{"formula": "TaMnCoAl", "sg": "F-43m", "xc": "DFT-r2SCAN", "atomic volume [A^3/atom]": 12.8}